DFT-PBEsol predicts that Ca2AsI [P3m1] has a volumetric mass density of 3.512 g cm⁻³, a mean NN distance of 2.947 angstrom, a lattice parameter a of 4.393 angstrom, a lattice parameter c of 7.980 angstrom and an avg. NN distance at the As site (6 neighbors) of 2.907 angstrom.

DFT-PBEsol gives rhombohedral ordered Sn0.25Ge0.75Te [R-3m] a volumetric mass density of 6.501 g cm⁻³, a mean NN distance of 2.982 angstrom, a lattice parameter a of 4.239 angstrom, a lattice parameter c of 41.71 angstrom and an avg. NN distance at the Te site (6 neighbors) of 3.003 angstrom.